DFT results

Crystal  Symmetry  Case  Functional  Remark  Surface energy [J/m²]
(100)-oriented orthorhombic PdAu surface  Pmma  slab thickness = 11.7 Å  MS1  doubtful: it includes the strain energy of another functional's geometry  1.14